Computed values

When the aqueous cleavage of the Ge-O bond of Ge(GeH3)(OH)2-OGeH3 (a cluster model of germanium's native oxide) by H2O2 (keeping its O-O bond) (3 further explicit waters, etchant at 1 mol/L, associative path) is calculated with LC-ωPBE-D3(BJ)/SMD//B3LYP-D4 (remark: this method missed its lab check), the Gibbs energy barrier at 25 °C (largest rise from the reactants or any minimum reached first) is 86.9 kJ/mol and the log10 of the Eyring rate per bond in s⁻¹ (25 °C, 1 mol/L of etchant) is -2.4.
When Pd on In's site in zinc-blende InP in F-43m (net spin 3 μB at charge 0 and 2 μB at charge -1) is calculated with DD-r2SCAN (remark: the spin is unsure; such barriers missed their lab check, and real ones can be far lower), the Marcus capture barrier (electron capture at charge 0) is 0.50 eV, the classical capture barrier from the configuration-coordinate curves (hole capture at charge -1) is 0.70 eV and the Marcus capture barrier (hole capture at charge -1) is 0.51 eV.
We ran B3LYP-D4/C-PCM on the third intermediate in the aqueous cleavage of the Si-O bond of Si(OSiH3)F2-OSiH3 (a cluster model of SiO2) by HF2⁻ (6 further explicit waters, etchant at 1 mol/L, associative path; at this point: adduct) and found that its Si-O distance (bond to the leaving group) is 1.895 Å.
When the etch reaction BaF2(s) + 2 H2(g) → BaH2(g) + 2 HF(g) of BaF₂ bulk in Fm-3m is calculated with rev-vdW-DF2//r2SCAN+rVV10 (remark: only r2SCAN+rVV10 has a lab check's verdict), the overall reaction energy per atom removed is 8.52 eV.
We ran r2SCAN on r2SCAN+rVV10 geometries on an I atom (bonded to Zr of the surface; accepting an H bond from O) of reacted HI (split into I (on Zr) and H (on O)) on bare monoclinic ZrO2(-111) (coverage 0.75 per nm²) (remark: other products may be lower) and found that its Bader charge of I (ground state) is -0.66 e, its Bader charge of I (with the core hole, counting its charge) is 0.07 e and its adsorbate's gain of Bader electrons with the core hole (which overstates the charge transfer) is 0.27.
We ran HSE06 on r2SCAN geometries on a Ga atom (bonded to 5 O and 1 H; to 6 O without the defect; 2.11 Å from the defect) at an O vacancy holding one H (charge +1; as H on metal; the missing O was bonded to 1 In and 3 Ga; nearest metals Ga at 1.9 Å, Ga at 2.1 Å, Ga at 2.5 Å, In at 2.5 Å and Ga at 3.2 Å) in amorphous In-Ga-Zn oxide (In:Ga:Zn = 1:4:1) (remark: such values missed their lab check; a learned potential made the glass) and found that its quadrupole coupling C_Q of ⁷¹Ga is -15.4 MHz.
When the band of the Hf-O stretch of OH bonded to Hf (mixed with the Hf-O stretch of O bonded to Hf and Si; the lower in wavenumber of 2 such; one mode per cell) at the reacting site after the step Hf-O-H* + SiH(NMe2)3 → Hf-O-SiH(NMe2)2* + HNMe2 (earlier: HfCl4 binds at O-H and loses Cl as HCl, then H2O replaces the grafted group's Cl with OH, releasing HCl (three times)) on α-cristobalite SiO₂(101) surface with 4.9 single silanol groups per nm² (1.6 nm² cell) is calculated with rev-vdW-DF2 (remark: such values missed their lab check in r2SCAN+rVV10; the product may have lower forms; less sure, as it couples to atoms that were held), the harmonic wavenumber is 501 cm-1.
When a Ba–C defect pair (Ba_{Hf}–C_{O}) in monoclinic HfO₂ in P2₁/c, no. 14 (charge +1, spin 1/2, on the O site with 3 Hf at a mean 2.08 Å, about C1 symmetry, nucleus: Hf with 6 O at 2.07 to 2.22 Å and 1 C at 2.37 Å, 2.37 Å from the atom with the most spin) is calculated with DD-PBE0 on HSE06 geometries (remark: this charge is never the stable one), the net spin on the atom (in its Voronoi cell) is 0.015 electrons.
When N₂* dissociation into 2 N* on the Al/Ru-terminated RuAl(110) surface is calculated with RPBE//rev-vdW-DF2, the activation barrier from the adsorbed reactant is 2.30 eV and the energy of the transition state relative to the gas-phase reactant is 1.78 eV.
When Al-substituted Pbca ZrO₂ (antipolar orthorhombic), Al/(all cations) = 12.5%, compensating O vacancy site fraction = 3.12% (clamped to the polar phase's (111) plane at +2% biaxial strain, in its own lowest orientation, one quasi-random Zr28Al4O62 cell) is calculated with r2SCAN+rVV10 (remark: the antipolar phase is strongly distorted), the mean Bader charge of Al is 2.58 e, the mean Bader charge of Zr is 2.69 e and the mean Bader charge of O is -1.38 e.
We ran HSE06-D3(BJ)//r2SCAN+rVV10 on the etch step (*P)2(*PBr)GaBr → the surface without it + GaBr(g) (GaBr leaving; once the site has reacted with 1 Br2) on bare (110) facet of GaP (1.25 nm² cell) (remark: not checked against measurements; a spin crossing wasn't calculated; a structure isn't fully relaxed; it's only for a move to another site; its electronic state is in doubt; the saddle may be that of another motion) and found that its activation barrier is 3.24 eV and its reverse barrier (from the adsorbed products) is 1.29 eV.
We ran r2SCAN on the F interstitial (Fᵢ) in VC in Fm-3m, no. 225 (F takes a site of C and pushes that atom out, under 1 bar each of HF and H2, if no compound forms) (remark: not checked against measurements; run without spin, though r2SCAN would give the crystal moments) and found that its log10 of the solubility in F atoms per host atom (100 °C) is -39.7, its log10 of the solubility in F atoms per host atom (400 °C) is -23.7 and its log10 of the solubility in F atoms per host atom (800 °C) is -16.2.